First-principles data

Compound & Symmetry & Theory & Remark & Result & experimental value \\
\hline
NaCaMgAlSi4O12 & C2 & HSE & - & calculated smallest valence-to-conduction band separation at the same k-point 7.23 eV & - \\
iron aluminate & I4_1/amd & r2SCANh & - & calculated smallest valence-to-conduction band separation at the same k-point 2.51 eV; mass per unit volume 4.31 g/cm³; energy above the lowest-energy combination of other phases 7 meV per atom & FeAl2O4 (spinel, Fd-3m): density = 4.34 g/cm³ (X-ray density) \\
KHoO2 & R-3m & HSE & 4f levels left out & calculated smallest valence-to-conduction band separation at the same k-point 5.79 eV & - \\
La2Ta2O7Cl2 & C2/m & HSE & - & calculated smallest valence-to-conduction band separation at the same k-point 4.58 eV; calculated E_gap with SO coupling 4.49 eV & - \\
BaAg2O2 & I4_1/amd & HSE & - & calculated smallest valence-to-conduction band separation at the same k-point 3.07 eV; calculated E_gap with SO coupling 2.97 eV & - \\
Mg2Al2Te2Se3 & P-3m1 & HSE & - & calculated smallest valence-to-conduction band separation at the same k-point 2.97 eV; calculated E_gap with SO coupling 2.41 eV & - \\
CuZn2(BC4N4)3(CN)4 & Cm & HSE & - & calculated smallest valence-to-conduction band separation at the same k-point 4.24 eV & - \\
Pb2La2O7 & Fd-3m & HSE & - & calculated smallest valence-to-conduction band separation at the same k-point 2.14 eV & - \\